DFT results

| formula | symmetry | case | theory | remark | result |
|---|---|---|---|---|---|
| amorphous In-Ga-Zn oxide (In:Ga:Zn = 1:4:1) | - | O atom (bonded to 1 In and 2 Ga; 3.45 Å from the defect) at an O vacancy holding one H (charge +1; as H on metal; the missing O was bonded to 1 In, 2 Ga and 1 Zn; nearest metals Ga at 1.8 Å, Zn at 2.1 Å, Ga at 2.3 Å, In at 2.4 Å and Ga at 3.5 Å) | r2SCAN | not checked against measurements; a learned potential made the glass; without the cell's charged background, about 0.2 eV higher per unit of positive charge; with the core hole its sign may differ | initial-state O 1s core-level binding energy shift relative to the O average in the defect-free film 0.20 eV; O 1s BE shift (initial state only, same atom, defective minus pristine) 0.17 eV |
| amorphous TiSi2O6 with one added Ru atom | - | charge: 0, configurational average over supercells | DD-PBE0 on r²SCAN geometries | not checked against measurements; a learned potential made the glass; an electronic state is unsure; charge or spin leaves the guest in some cells; a saddle is unconfirmed; a lower path may be missing | activation barrier for moving 10 Å from the ground-state site 1.58 eV |
| non-crystalline SiO2 with free OH, rearranged, then with added HCl at an areal density of 0.7 nm⁻² | - | recoil ejection of Cl from the surface, single trajectory, Cl bonded to 1 surface Si atom and 0.33 Å lower than the highest atom, given 6.906 eV of kinetic energy along the outward normal, 1.45 nm² supercell, T = 0 K | r²SCAN molecular dynamics | a learned potential made the glass | pull-back force on Cl at 104.74 fs 0.22 eV/Å |
| Si(100)-(2×1), with one F on each dimer atom | - | C atom (in C2H8NSi; bonded to 3 H and N; one of 2 alike) of reacted SiH3(NMe2) (split into C2H8FNSi (with F from the slab, with no bond to the surface) and H (on Si)), coverage 0.85 per nm² | PBEsol ΔSCF on r²SCAN+rVV10 geometries | its lab check passed, but had no case like this; other products may be lower | C 1s BE (vs. E_vac of the adsorbate-free surface, one-point calibration to experiment) 291.34 eV |
| CH3CH2OH* dissociation to CH2CH2OH* + H* on PF3/Mo(110) with 3.6 PF3 species/nm² | - | surface cell area 1.12 nm² | harmonic transition-state theory on optB88-vdW//rev-vdW-DF2 | the same calculation in rev-vdW-DF2 missed its lab check on clean surfaces' barriers | log10 of the rate constant of the forward reaction in s⁻¹ at 200 °C 5.6; log10 of the rate constant of the forward reaction in s⁻¹ at 300 °C 6.7; log10 of the rate constant of the forward reaction in s⁻¹ at 400 °C 7.5; common logarithm of the rate constant of the back reaction in s⁻¹ per site, at 300 °C and unit coverages 2.7 |
| zinc(II) oxide | - | nitrogen-vacancy pair (N(O)–V(Zn)), Cs geometry, charge q = -2 | RPBE at r²SCAN's lattice | - | average N–Zn bond length over 3 bonds to the defect N 1.897 Å |
| InAlP2 in the P-4m2 structure with 6.25% substitution of In by Cd (6.8×10²⁰ cm⁻³) | - | periodically doped ordered alloy, neutral impurities, r2SCAN cell parameters from before doping, excluding SOC | LAK on r²SCAN geometries | the same calculation in HSE06 missed its lab check | Drude optical mass parallel to c for the rigid valence bands of the undoped host with the same number of holes 0.775 m_0; rigid-band in-plane (⊥ c) optical effective mass of the undoped host at the same hole density 0.668 m_0 |
| amorphous Ga-Zn oxide (Ga:Zn = 2:1) | - | O atom (bonded to 3 Ga and 1 Zn; 3.09 Å from the defect) at interstitial H (charge -1; as a hydroxyl; nearest metals Ga at 2.4 Å, Ga at 2.6 Å, Ga at 2.8 Å, Ga at 2.9 Å and Ga at 3.1 Å) | r2SCAN | not checked against measurements; a learned potential made the glass; metals trap two of the electrons; without the cell's charged background, about 0.2 eV higher per unit of positive charge; with the core hole its sign may differ | initial-state O 1s core-level binding energy shift relative to the O average in the defect-free film 0.64 eV; O 1s BE shift (initial state only, same atom, defective minus pristine) 0.11 eV |
| β-trisilicon tetranitride | - | magnesium-phosphorus pair (Mg(Si)–P(Si)), charge 0, spin 1/2, about C1 symmetry, nucleus: Si with 4 N at 1.72 to 1.74 Å, 1.74 Å from the atom with the most spin, mean of 2 alike | HSE06 | - | ∫(ρ↑ − ρ↓) dV over the atom's Voronoi cell 0.004 electrons; s-projected spin magnetization within the atom's PAW sphere -0.003 electrons; l = 1 component of the spin population in the atom's PAW sphere -0.007 electrons; atomic d spin population ρd (PAW sphere) 0.007 electrons |
| α-aluminium oxide | R-3c | yttrium-vacancy pair (Y(Al)–V(O)), charge -1, spin 1/2, about C1 symmetry, nucleus: O with 4 Al at 1.84 to 2.07 Å, 3.19 Å from the atom with the most spin | HSE06 | - | isotropic ¹⁷O hyperfine constant A_iso -51.4 MHz; anisotropic ¹⁷O hyperfine coupling constant b (A∥ = a + 2b) -6.03 MHz; quadrupolar coupling constant χ of oxygen-17 2.48 MHz; η 0.51; ∫(ρ↑ − ρ↓) dV over the atom's Voronoi cell 0.053 electrons; s-projected spin magnetization within the atom's PAW sphere 0.006 electrons |
| tantalum disilicide | P6222 | interstitial oxygen, another low-energy site, O with 2 Si and 2 Ta neighbors, 1.40 Å from the nearest ideal Si lattice position | r2SCAN | - | nearest O–Si separation 1.71 Å; nearest O–Ta separation 2.08 Å |
| In-Ga-Zn oxide (amorphous, 1:1:4 metal atomic ratio) | - | Zn atom (with a share of the trapped electrons; neighbours O at 2.00, 2.01 and 2.03 Å; nearest metal Zn at 2.61 Å; 1.9 Å from the defect) at an O vacancy (charge 0; the missing O was bonded to 4 Zn; nearest metals Zn at 1.6 Å, Zn at 1.9 Å, Zn at 1.9 Å, Zn at 3.0 Å and In at 3.6 Å) | HSE06 ΔSCF on r²SCAN geometries | not checked against measurements; a learned potential made the glass | ΔEB(Zn 2p) with respect to the pristine-film Zn average -0.03 eV |
| an extra Co atom in amorphous SiO2 of ordinary density, built by bond switching | - | charge +1, mean over cells' lowest sites | r2SCAN | the glass is a bond-switching model | atoms-in-molecules (AIM) charge on Co 0.82 e; net spin moment 2 Bohr magnetons |
| the reaction SiCl2CH3* → SiClCH3* + Cl* on Ni/Si-terminated NiSi(010) (axes b < a < c) | - | - | optB88-vdW//rev-vdW-DF2 | not checked against measurements | reaction energy at infinite separation of the adsorbed species -0.54 eV |
| monoclinic hafnium dioxide | P21/c | magnesium-hydrogen pair (Mg(Hf)–H(i)), net spin moment: 0 μB for charge +1, 1 μB for charge 0 | HISS | one charge is never the lowest (negative U); this method missed its lab check | (0/1+) thermodynamic transition level above the valence band edge 1.95 eV; (0/1+) thermodynamic transition level below the conduction band edge 4.62 eV |
| amorphous ternary oxide containing indium and gallium in a mole ratio of 1 to 2 | - | O atom (of a hydroxyl; neighbours Ga at 1.91 Å (which has 4 O), Ga at 2.27 Å (6 O), In at 2.59 Å (6 O); H at 0.994 Å; 0.99 Å from the defect) at an O vacancy holding two H (charge +2; as one H on metal and a hydroxyl; the missing O was bonded to 2 In and 1 Ga; nearest metals Ga at 1.9 Å, In at 2.3 Å, In at 2.4 Å, In at 3.4 Å and Ga at 3.5 Å) | LAK on r²SCAN geometries | such values missed their lab check; a learned potential made the glass; includes a lasting rearrangement of the glass | ¹⁷O quadrupolar coupling constant C_Q 5.32 MHz; quadrupole asymmetry parameter η 0.58 |